First-principles data

Q: What does GGA-PBEsol give for CaMg2Sb2 (space group P-3m1) (+3% biaxial strain in the (0001) plane, other dimensions held)?
A: The energy relative to the unstrained structure is 16.22 meV per atom and the mean in-plane stress σ_∥ (positive = tensile) is 2.934 GPa.

Q: What does HSE give for KTaO₃ (space group R3̄)?
A: The lowest ω_opt(Γ) (< 0 if imaginary) is 95.73 1/cm.